Computed values

Task: estimate the B2GP-PLYP-D3(BJ)//ωB97X-D3(BJ) result for F⁻ production by DEA to gas-phase SnF4(PH3) with SnF3(PH3) as the neutral fragment (remark: not checked against measurements).
Answer: minimum energy thermochemically required for the reaction at 0 K 1.33 eV

Q: What does r²SCAN give for the point defect O_i in wurtzite GaN (charge 0, atom: N with 1 O at 1.46 Å and 3 Ga at 1.89 to 2.11 Å, 1.5 Å from the defect)?
A: The QTAIM atomic charge of N in the ground state is -0.96 e and the defect-induced change in the Bader charge on nitrogen is 0.65 e.

Q: What does transition-state theory on RPBE with rev-vdW-DF2's prefactor give for a single Cu adatom on bare θ-TaN(0001), ending in Ta (remark: the same calculation in r2SCAN+rVV10 missed its lab check on barriers; only a scale, as the barrier is under 3 kT)?
A: The Γ_hop per path in the easiest direction at 400 °C is 1.6e+11 s⁻¹.

Q: What does r²SCAN give for the polar o-phase of HfO2 (Pca2₁) ((001) film at 0% biaxial strain, single domain, axis 1 the long one and 3 along the polarization as counted from fluorite) (remark: not checked against measurements)?
A: The elastic stiffness coefficient c11 (Voigt notation) is 391 GPa, the elastic stiffness coefficient c22 (Voigt notation) is 419 GPa, the elastic stiffness coefficient c33 (Voigt notation) is 411 GPa, the elastic stiffness coefficient c23 (Voigt notation) is 134 GPa, the elastic stiffness coefficient c13 (Voigt notation) is 112 GPa and the elastic stiffness coefficient c12 (Voigt notation) is 149 GPa.

Q: What does transition-state theory on rev-vdW-DF2//r2SCAN+rVV10 (no better than guessing on published processes) give for the initial uptake of tricarbonyl(trimethylenemethane)ruthenium after the inhibitor butyltrihydroxysilane (100 Pa; a full layer wherever it stays) on bare TiN(100) compared with a-Si3N4 terminated by 4.3 NH2 and 4.3 NH groups per nm² (precursor at 10 Pa) (remark: this method missed its lab check on sticking probabilities; first steps on ideal surfaces, not a film's selectivity; one patch of a glass that a learned potential made; the slab has a lower form; this approach missed its lab check on selectivity; uptake on Si3N4 is rough; uptake on TiN(100) may be too low)?
A: The log10 of the uptake rate ratio, TiN(100) versus Si3N4, 150 °C is -77.9, the log10 of the uptake rate ratio, TiN(100) versus Si3N4, 250 °C is -63.4 and the log10 of the uptake rate ratio, TiN(100) versus Si3N4, 350 °C is -53.6.

Task: estimate the HSE06 ΔSCF on r2SCAN+rVV10 geometries result for an O atom (in C3H9HfO3; bonded to C and Hf; accepting an H bond from O; one of 2 alike) of reacted Hf(OMe)4 (split into C3H9HfO3 (on O and Si) and CH3O (on Si)) on dried a-SiO2 slab with a free OH coverage of 1.4 nm⁻² and strained Si exposed at the surface (coverage 0.69 per nm²) (remark: its lab check passed, but had no case like this; one small patch, and a learned potential made the glass; the surface is metastable, as it has a lower form; other products may be lower).
Answer: binding energy Eb of the oxygen 1s level with respect to the vacuum level of the surface without adsorbates (calibrated to one measured line) 536.54 eV and O 1s binding energy shift relative to the substrate peak -1.62 eV

Task: estimate the RPBE result for a perfect crystal of bcc Mo (pulled normal to (114) at 0 K with the lateral lattice held and no shear, in its smallest cell, which allows no slip) (remark: not checked against measurements).
Answer: theoretical strength σth (maximum normal stress in tension) 37.2 GPa

Task: estimate the r²SCAN result for polar orthorhombic (Pca21) Hf0.5Zr0.5O2 with Mg on 3.12% of the cation sites and compensating vacancies on 1.56% of the O sites (stress-free, one quasi-random Zr16Hf15MgO63 cell, uniform polarization reversal with the polar and spacer layers swapping roles) (remark: the same calculation in r2SCAN+rVV10 missed its lab check; another path to the same state is lower; real films switch at far lower fields).
Answer: Ec,int from the path's maximum slope, forward direction 14.2 MV/cm and backward intrinsic coercive field (maximum-slope estimate from the switching path) 11.7 MV/cm

Task: estimate the rev-vdW-DF2//r2SCAN+rVV10 result for the etch step (*Si)2(*SiBr)SiBr + Br2(g) → (*Si)2SiBr2 + *SiBr2 (Br2 breaking the Si-Si dimer bond) on Si(100)-(2×1):Br with one Br on each dimer atom (1.18 nm² cell) (remark: r2SCAN+rVV10 missed its lab check on barriers; a lower path may exist).
Answer: energy barrier from the adsorbed state 0.90 eV, transition-state energy vs. reactants at infinite separation 0.67 eV and overall activation energy, taken as the largest climb from any state to a later one 0.94 eV

Q: What does transition-state theory on rev-vdW-DF2//r2SCAN+rVV10 give for the reaction Si2Cl6 → Si(SiCl3)Cl2* + Cl* at a full inhibitor layer of butanethiol (bound by BuSH → C4H9S* + ½ H2; 6.1 per nm²), less one molecule per cell, on bare Cu(111) (1.48 nm² cell, gas at 10 Pa) (remark: not checked against measurements; a product has no bond to the surface, and might desorb; the product can fall back, so it assumes a further step that takes 1 s; with estimated vibrations)?
A: The log10 of the net rate per site in s⁻¹ at 250 °C, ignoring competing reactions is -17.6, the log10 of the net rate per site in s⁻¹ at 400 °C, ignoring competing reactions is -16.4 and the log10 of the net rate per site in s⁻¹ at 550 °C, ignoring competing reactions is -15.7.

Q: What does rev-vdW-DF2 give for the dissociation of adsorbed Al(CH3CH(CH2)CH3)3F into adsorbed Al(CH3CH(CH2)CH3)3 and F on Al-terminated Al3Ta(110) (remark: this method puts whole depositions too far uphill)?
A: The reaction energy relative to isolated adsorbed species, without coadsorbate interactions is 0.57 eV.

Q: What does DD-RSH-CAM give for interstitial Cu in WO3 (P21/c) (remark: a lower state may be missing; this method missed its lab check on levels)?
A: The zero-phonon line for electron capture in charge state +3 is 2.72 eV, the relaxation energy for electron capture in charge state +3 is 1.37 eV, the emission peak energy for radiative electron capture in charge state +3 is 1.36 eV and the FWHM at 300 K of the luminescence from electron capture by a centre of charge +3 is 0.83 eV.

Q: What does PBE0-D3(BJ)//ωB97X-D3(BJ) give for the electron-attachment-induced fragmentation of vapor-phase HfFCl into HfF⁻ and neutral Cl (remark: not checked against measurements)?
A: The minimum energy thermochemically required for the reaction at 0 K is 4.83 eV.

Q: What does GGA-PBEsol give for Y-substituted wurtzite Al0.75Sc0.25N (2.08% cation-site substitution) (stress-free, one quasi-random Al35Sc12YN48 cell) (remark: the same calculation in r2SCAN+rVV10 missed its lab check)?
A: The εxx^∞ (x ⊥ c) is 5.28 and the εzz^∞ (z ∥ c) is 5.54.

Q: What does harmonic transition-state theory on RPBE//rev-vdW-DF2 give for the surface reaction BH2F_ads → BHF_ads + H_ads on single-crystal Ru(0001) (remark: a bond is so stretched that an adsorbate may be little more than its pieces; a reactant or product has no intact minimum)?
A: The log10 kf(200 °C) in s⁻¹ is 12.4, the log10 kf(300 °C) in s⁻¹ is 12.6 and the log10 kf(400 °C) in s⁻¹ is 12.7.

Q: What does r2SCAN+rVV10 give for polar orthorhombic (Pca21) Hf0.5Zr0.5O2 with Ge on 6.25% of the cation sites and Ti on 6.25% of the cation sites (stress-free, one quasi-random Hf14Zr14Ge2Ti2O64 cell, single domain, axis 1 the long one and 3 along the polarization as counted from fluorite) (remark: functionals disagree widely)?
A: The clamped-ion piezoelectric stress constant e33 is 0.57 C/m2 and the internal-relaxation part of the piezoelectric stress coefficient e33 is -2.79 C/m2.